Computed values

We ran DFT-r2SCAN on BaTi₃Nb₄O₁₇ in Cmcm and found that its average Bader volume per Ba atom is 25.9 Å³, its average Bader volume per Ti atom is 7.0 Å³, its average Bader volume per Nb atom is 9.0 Å³ and its average Bader volume per O atom is 13.6 Å³.

We ran DFT-r2SCAN on Ce₂Pd₂₁Si₆ in Fm3̄m and found that its average Bader volume per Ce atom is 18.8 Å³, its average Bader volume per Pd atom is 17.1 Å³ and its average Bader volume per Si atom is 9.5 Å³.

We ran r2SCAN+rVV10 on C₂₂H₂₄O₂ in P1̄ and found that its average Bader volume per C atom is 9.6 Å³, its average Bader volume per H atom is 6.6 Å³ and its average Bader volume per O atom is 17.0 Å³.

We ran r2SCAN+rVV10 on Rb3Tl3CaCl8 in R-3m and found that its average Bader volume per Rb atom is 28.0 Å³, its average Bader volume per Tl atom is 32.8 Å³, its average Bader volume per Ca atom is 13.2 Å³ and its average Bader volume per Cl atom is 35.1 Å³.

We ran DFT-r2SCAN on Sc₆Mg₅Ge in Cmmm and found that its average Bader volume per Sc atom is 17.0 Å³, its average Bader volume per Mg atom is 22.7 Å³ and its average Bader volume per Ge atom is 38.2 Å³.

We ran DFT-r2SCAN on CsTlTcF₆ in P4₂nm and found that its average Bader volume per Cs atom is 36.6 Å³, its average Bader volume per Tl atom is 33.5 Å³, its average Bader volume per Tc atom is 10.6 Å³ and its average Bader volume per F atom is 17.1 Å³.

When Co₃CrO₈ in C2/m is calculated with r2SCAN+U+rVV10, the average Bader volume per Co atom is 6.7 Å³, the average Bader volume per Cr atom is 6.7 Å³ and the average Bader volume per O atom is 11.8 Å³.

We ran r2SCAN+rVV10 on BaPb₂(CO₃)₂F₂ in R3̄m and found that its average Bader volume per Ba atom is 23.2 Å³, its average Bader volume per Pb atom is 20.0 Å³, its average Bader volume per C atom is 2.9 Å³, its average Bader volume per O atom is 13.1 Å³ and its average Bader volume per F atom is 14.8 Å³.